Computed values

Formula; Case; Theory; Remark; Conduction band minimum below the vacuum level [eV]
InScSb6Se8Te4; ultrathin sheet; DFT (PBEsol); doubtful; 5.13